Simulation summary

1. BaCdAsF (space group P4/nmm, #129), uniaxial strain ∥ [001]: +2%: PBEsol CBM effective mass 0.25 m_0
2. orthorhombic FeS2, (001)-plane biaxial strain: +2%, cell clamped out of plane: PBEsol CBM effective mass 1.49 m_0